First-principles data

DFT-HSE06 gives Ba2NpSe4 [Pbam] a theoretical band gap E_g of 1.95 eV.
r2SCAN+rVV10 gives Ag3AuTe2 [P-1] a per-atom electron population of the occupied Te(5p) states of 4.6 and a Te 5p-band center vs. E_F (occupied states) of -2.84 eV.
DFT-r2SCAN gives tulameenite (FePt2Cu) an ε_2^inter(3 eV) of 15 and an ε_2^inter(5 eV) of 5.9.
DFT-r2SCAN predicts that CaIr2Zn4 [I4/mmm] has a mean net atomic charge of Ca from Bader analysis of 1.35 e, a mean net atomic charge of Ir from Bader analysis of -0.98 e and a mean net atomic charge of Zn from Bader analysis of 0.15 e.
DFT-HSE06 predicts that C27H29NO6S [P1] has a theoretical band gap E_g of 4.39 eV.
r2SCAN+rVV10 gives Tl2BiInBr6 [R3] a B/G ratio of 3.77, a longitudinal sound velocity v_L of 1.63 km/s, a shear sound velocity of 0.72 km/s, a mean sound velocity v_m of 0.81 km/s, a θ_Debye of 74 K and a minimum lattice thermal conductivity κ_min of 0.16 W/(m·K).
DFT-r2SCAN gives Ba3In2 [P43212] a μ_0M of 0.027 T and a spin polarization at the Fermi level of 29 %.
DFT-r2SCAN predicts that Ru2HfSb [P4/mmm] has a CIELAB lightness L* of 75, an a* (CIELAB colour) of 1, a CIELAB b* (+ yellow, − blue) of 0.00 and a CIELAB chroma of 1.
DFT-r2SCAN gives Cu3SeS2 [Cmcm] a copper 3d density of states at the Fermi energy per eV per copper atom of 0.23, a selenium 4p density of states at the Fermi energy per eV per selenium atom of 0.32 and a sulfur 3p density of states at the Fermi energy per eV per sulfur atom of 0.28.
DFT-r2SCAN gives Sc2Ni2Zn3 [C2/m] a formation enthalpy of -0.45 eV/atom.
DFT-r2SCAN predicts that Cu2S2O7 [C2/c] has a per-atom electron population of the occupied Cu(3d) states of 9.7, a centroid of the occupied Cu 3d PDOS (E_VBM = 0) of -0.83 eV, a per-atom electron population of the occupied S(3p) states of 1.2, a centroid of the occupied S 3p PDOS (E_VBM = 0) of -8.72 eV, a per-atom electron population of the occupied O(2p) states of 4.7 and a centroid of the occupied O 2p PDOS (E_VBM = 0) of -5.85 eV.
r2SCAN shifted to the HSE06 gap gives BaRuO4Br [C2/m] a theoretical absorption onset relative to the band gap of 0.09 eV, a direct optical absorption onset E_onset at 10 μm⁻¹ of 1.56 eV, a direct absorption coefficient at 589 nm of 8.6 per μm and a maximum theoretical PV efficiency for a 0.5-micrometer-thick absorber (direct absorption only) of 22.6 %.
DFT-r2SCAN gives La6NiRhIr2 [R3] a N(E_F) with SOC of 0.71 per eV per atom and a cohesive energy E_c including the spin-orbit interaction of 5.14 eV/atom.
r2SCAN+rVV10 predicts that Ba3ZnIn [Cmcm] has an ε_2^inter(3 eV) of 4.4 and an ε_2^inter(5 eV) of 3.4.
r2SCAN+rVV10 gives Li2AgAsSe4 [I-4] an electron eff. mass (ab plane) of 0.84 m0 and an electron effective mass along the c axis of 4.0 m0.
r2SCAN+rVV10 gives K2Hg2Bi [Immm] an ε_2^inter(0.5 eV) of 0.86, an ε_2^inter(0.75 eV) of 1.5, an ε_2^inter(1 eV) of 3.1, an ε_2^inter(1.25 eV) of 4.7, an ε_2^inter(1.5 eV) of 5.8 and an ε_2^inter(2 eV) of 23.